When the H-transfer step from adsorbed CH2F2 to the Rh(111) surface, CH2F2* → CHF2* + H* is calculated with RPBE//rev-vdW-DF2 (remark: the reactant is unbound in this method, so this means little), the activation barrier relative to the adsorbed reactant is 0.91 eV.
When the decomposition of adsorbed CH2C to adsorbed CH2 and adsorbed atomic carbon over the Ni-terminated (100) surface of δ-Ni2Si (lattice constants b < a < c) is calculated with r²SCAN+rVV10//rev-vdW-DF2 (remark: the same calculation in rev-vdW-DF2 missed its lab check), the activation barrier relative to the adsorbed reactant is 1.62 eV.
We ran RPBE//rev-vdW-DF2 on the H-transfer step from adsorbed CHCHC(O)CHC to the Ru(0001) surface, CHCHC(O)CHC* → CCHC(O)CHC* + H* and found that its activation barrier relative to the adsorbed reactant is 0.28 eV.
When the reaction AlH(Me-amd)* → Al(Me-amd)* + H* on Ir(111) (Me-amd: N,N'-dimethylacetamidinate) is calculated with r²SCAN+rVV10//rev-vdW-DF2 (remark: the same calculation in rev-vdW-DF2 missed its lab check; a bond is so stretched that an adsorbate may be little more than its pieces), the activation barrier relative to the adsorbed reactant is 0.22 eV.
When F atom transfer from adsorbed SiF3CH3 to the Si-terminated (112) surface of tetragonal MoSi2, leaving SiF2CH3* is calculated with optB88-vdW//rev-vdW-DF2 (remark: the same calculation in rev-vdW-DF2 missed its lab check), the activation barrier relative to the adsorbed reactant is 1.04 eV and the transition-state energy relative to the gas-phase reactant is 0.66 eV.
When the reaction MoOF* → MoF* + O* on Mo(321) is calculated with optB88-vdW//rev-vdW-DF2 (remark: the same calculation in rev-vdW-DF2 missed its lab check), the activation barrier relative to the adsorbed reactant is 0.57 eV.
We ran RPBE//rev-vdW-DF2 on the reaction CH* → C* + H* on Al/Sc-terminated Al3Sc(111) precovered with 13.8 Al per nm² (1.16 nm² cell) and found that its activation barrier relative to the adsorbed reactant is 1.60 eV, its reverse activation energy relative to the separately adsorbed products is 0.79 eV and its ETS(covered) − ETS(clean), both relative to the gas phase is -0.52 eV.
We ran r²SCAN+rVV10//rev-vdW-DF2 on the reaction Ni(NO)* → Ni* + NO* on Ni/Si-terminated NiSi(111) (remark: the same calculation in rev-vdW-DF2 missed its lab check; the surface itself rearranges) and found that its activation barrier relative to the adsorbed reactant is 0.40 eV.